SiGe (F-43m) with O replacing 1.56% of the Ge atoms (3.7×10²⁰ cm⁻³), ordered alloy, periodic array of neutral dopants, at the undoped r2SCAN lattice, site symmetry mm2
functional: r²SCAN
remark: not checked against measurements
linear lattice strain per dopant density: -4.91 Å³
theoretical change in the band gap from the dopants' lattice strain alone: -0.008 eV

hafnium-doped In₂O₃ (Ia-3) containing 4.8×10²⁰ cm⁻³ of substitutional Hf_In (1.56% of that sublattice), neutral periodic dopants (6 O neighbours), undoped r2SCAN lattice, 2 site symmetry
functional: r²SCAN
remark: not checked against measurements; another form is close in energy, and other methods may prefer it
linear lattice strain per dopant density: 1.09 Å³
theoretical change in the band gap from the dopants' lattice strain alone: -0.009 eV